Calculated properties

compound  space group  method  surface energy [J/m²]
Nb3B3C (010)  #63  r²SCAN  2.32